Calculated properties

MgCdZnS3 [Cmc21]
functional: SevenNet-l3i5 (machine-learned potential)
Hill-averaged shear modulus GH: 19.73 GPa
modulus of elasticity (Hill average): 53.08 GPa
highest Γ-point phonon frequency of the simulation cell: 349.2 1/cm

InAl3O6 [#8]
functional: SevenNet-0 (machine-learned potential)
Hill-averaged shear modulus GH: 67.32 GPa
modulus of elasticity (Hill average): 176.3 GPa
highest Γ-point phonon frequency of the simulation cell: 775.2 1/cm
Poisson's ratio from the Hill-averaged bulk and shear moduli: 0.310
polycrystalline longitudinal elastic wave velocity vl: 7.402 km s⁻¹
transverse elastic wave velocity in the polycrystal: 3.887 km s⁻¹

Ba4TiSn3O12 [#229]
functional: GGA-PBE
Hill-averaged shear modulus GH: 91.86 GPa
modulus of elasticity (Hill average): 226.2 GPa
highest Γ-point phonon frequency of the simulation cell: 691.2 1/cm
energy of mixing ΔE_mix (reference states: BaTiO3 and BaSnO3, both in space group R3m): 1.662 meV per atom
Poisson's ratio from the Hill-averaged bulk and shear moduli: 0.232
polycrystalline longitudinal elastic wave velocity vl: 6.287 km s⁻¹

AlGa2As3 [#36]
functional: PET-MAD-S 1.6+D3(BJ) (machine-learned potential)
Hill-averaged shear modulus GH: 40.24 GPa
modulus of elasticity (Hill average): 101.2 GPa
Poisson's ratio from the Hill-averaged bulk and shear moduli: 0.257
calculated Vickers hardness (empirical relation): 6.076 GPa
polycrystalline longitudinal elastic wave velocity vl: 5.062 km s⁻¹
transverse elastic wave velocity in the polycrystal: 2.893 km s⁻¹

Pt4SiGe3 [#6]
functional: PET-OMat-S (machine-learned potential)
Hill-averaged shear modulus GH: 44.71 GPa
modulus of elasticity (Hill average): 121.9 GPa
highest Γ-point phonon frequency of the simulation cell: 359.2 1/cm
energy of mixing ΔE_mix (reference states: PtSi and PtGe, both in space group Pnma): 3.405 meV per atom
Poisson's ratio from the Hill-averaged bulk and shear moduli: 0.364
polycrystalline longitudinal elastic wave velocity vl: 4.015 km s⁻¹

Cd2AsP3 [C2]
functional: LDA
Hill-averaged shear modulus GH: 28.06 GPa
modulus of elasticity (Hill average): 71.89 GPa
highest Γ-point phonon frequency of the simulation cell: 448.2 1/cm
energy of mixing ΔE_mix (reference states: CdAs2 and CdP2, both in space group I4122): 9.494 meV per atom
Poisson's ratio from the Hill-averaged bulk and shear moduli: 0.281
polycrystalline longitudinal elastic wave velocity vl: 4.314 km s⁻¹

Sn3PbO4 [I4mm]
functional: PBE+D3(BJ)
Hill-averaged shear modulus GH: 21.33 GPa
modulus of elasticity (Hill average): 54.26 GPa
energy of mixing ΔE_mix (reference states: PbO and SnO, both in space group P4/nmm): -10.55 meV per atom

Ag2AlGaTe4 [#82]
functional: PET-OMAD-S (machine-learned potential)
Hill-averaged shear modulus GH: 16.69 GPa
modulus of elasticity (Hill average): 44.73 GPa
highest Γ-point phonon frequency of the simulation cell: 296.3 1/cm
energy of mixing ΔE_mix (reference states: AgGaTe2 and AgAlTe2, both in space group I-42d): 0.721 meV per atom
Poisson's ratio from the Hill-averaged bulk and shear moduli: 0.340
polycrystalline longitudinal elastic wave velocity vl: 3.479 km s⁻¹

SnGe2SiO8 [#35]
functional: GGA-PBEsol
Hill-averaged shear modulus GH: 130.0 GPa
modulus of elasticity (Hill average): 328.7 GPa

Cd5SSe2Te2 [R3m]
functional: PET-MAD-S 1.6 (machine-learned potential)
Hill-averaged shear modulus GH: 15.31 GPa
modulus of elasticity (Hill average): 41.18 GPa
stiffness matrix element C11: 68.77 GPa
stiffness matrix element C12: 33.27 GPa
stiffness matrix element C13: 30.24 GPa
stiffness matrix element C33: 74.32 GPa

CdHgZn2S4 [#156]
functional: Stillinger-Weber (force field)
Hill-averaged shear modulus GH: 32.60 GPa
modulus of elasticity (Hill average): 86.45 GPa
stiffness matrix element C11: 133.8 GPa
stiffness matrix element C12: 59.46 GPa
stiffness matrix element C13: 56.36 GPa
stiffness matrix element C33: 132.2 GPa

Ga3AlAs3Sb [P3m1]
functional: GGA-PBE
remark: doubtful
Hill-averaged shear modulus GH: 27.49 GPa
modulus of elasticity (Hill average): 71.20 GPa
stiffness matrix element C11: 91.89 GPa
stiffness matrix element C12: 50.16 GPa
stiffness matrix element C13: 28.43 GPa
stiffness matrix element C33: 123.8 GPa

CoCu3 [#166]
functional: MACE-MPA-0 (machine-learned potential)
Hill-averaged shear modulus GH: 55.03 GPa
modulus of elasticity (Hill average): 145.9 GPa
stiffness matrix element C11: 246.9 GPa
stiffness matrix element C12: 108.3 GPa
stiffness matrix element C13: 74.36 GPa
stiffness matrix element C33: 247.0 GPa

Na3Li3Cl4Br2 [#12]
functional: GGA-PBEsol
Hill-averaged shear modulus GH: 16.30 GPa
modulus of elasticity (Hill average): 40.83 GPa
highest Γ-point phonon frequency of the simulation cell: 360.1 1/cm
Poisson's ratio from the Hill-averaged bulk and shear moduli: 0.253
polycrystalline longitudinal elastic wave velocity vl: 4.315 km s⁻¹
transverse elastic wave velocity in the polycrystal: 2.483 km s⁻¹

CdHg4ZnSe3Te3 [#8]
functional: SevenNet-l3i5 (machine-learned potential)
Hill-averaged shear modulus GH: 11.80 GPa
modulus of elasticity (Hill average): 32.05 GPa
highest Γ-point phonon frequency of the simulation cell: 176.1 1/cm
energy of mixing ΔE_mix (reference states: Cd5ZnSe3Te3 and Hg5ZnSe3Te3, both in space group Cm): -2.180 meV per atom
Poisson's ratio from the Hill-averaged bulk and shear moduli: 0.358
polycrystalline longitudinal elastic wave velocity vl: 2.796 km s⁻¹

SnPb3Se2Te2 [I4/mmm]
functional: LDA
remark: doubtful
Hill-averaged shear modulus GH: 30.96 GPa
modulus of elasticity (Hill average): 77.99 GPa
Poisson's ratio from the Hill-averaged bulk and shear moduli: 0.260
polycrystalline longitudinal elastic wave velocity vl: 3.420 km s⁻¹
transverse elastic wave velocity in the polycrystal: 1.948 km s⁻¹
θD from elastic constants: 209.0 K

Sc2PBrCl2 [P4/mmm]
functional: PET-MAD-S 1.6 (machine-learned potential)
Hill-averaged shear modulus GH: 40.45 GPa
modulus of elasticity (Hill average): 100.6 GPa
stiffness matrix element C11: 147.3 GPa
stiffness matrix element C12: 27.30 GPa
stiffness matrix element C13: 13.44 GPa
stiffness matrix element C33: 188.0 GPa

MgZnSc4N4F4 [#216]
functional: SevenNet-0 (machine-learned potential)
Hill-averaged shear modulus GH: 28.06 GPa
modulus of elasticity (Hill average): 77.30 GPa
stiffness matrix element C11: 135.2 GPa
stiffness matrix element C12: 90.01 GPa
stiffness matrix element C44: 32.44 GPa
highest Γ-point phonon frequency of the simulation cell: 723.4 1/cm

TaNbO5 [#26]
functional: GGA-PBE
Hill-averaged shear modulus GH: 21.65 GPa
modulus of elasticity (Hill average): 48.27 GPa
energy of mixing ΔE_mix (reference states: Ta2O5 and Nb2O5, both in space group Pbam): 1.478 meV per atom

Au2AgPd5In2 [#6]
functional: SevenNet-l3i5 (machine-learned potential)
Hill-averaged shear modulus GH: 30.29 GPa
modulus of elasticity (Hill average): 83.29 GPa
highest Γ-point phonon frequency of the simulation cell: 190.0 1/cm
energy of mixing ΔE_mix (reference states: AuAg3In and AuPd3In, both in space group R3m): -43.95 meV per atom
Poisson's ratio from the Hill-averaged bulk and shear moduli: 0.375
polycrystalline longitudinal elastic wave velocity vl: 3.559 km s⁻¹

Al5As4Sb [I-4m2]
functional: MACE-MPA-0 (machine-learned potential)
Hill-averaged shear modulus GH: 31.59 GPa
modulus of elasticity (Hill average): 82.99 GPa
stiffness matrix element C11: 122.8 GPa
stiffness matrix element C12: 35.90 GPa
stiffness matrix element C13: 61.93 GPa
stiffness matrix element C33: 103.3 GPa

CuAlI4 [#12]
functional: PET-OMAD-S+D3(BJ) (machine-learned potential)
Hill-averaged shear modulus GH: 19.60 GPa
modulus of elasticity (Hill average): 49.68 GPa
Poisson's ratio from the Hill-averaged bulk and shear moduli: 0.267

In3Ga3S2Se4 [#8]
functional: SevenNet-l3i5+D3(BJ) (machine-learned potential)
Hill-averaged shear modulus GH: 12.07 GPa
modulus of elasticity (Hill average): 31.83 GPa
Poisson's ratio from the Hill-averaged bulk and shear moduli: 0.318

Hf3Ge4Si2 [#21]
functional: PET-OMat-S (machine-learned potential)
Hill-averaged shear modulus GH: 71.13 GPa
modulus of elasticity (Hill average): 178.1 GPa
highest Γ-point phonon frequency of the simulation cell: 312.7 1/cm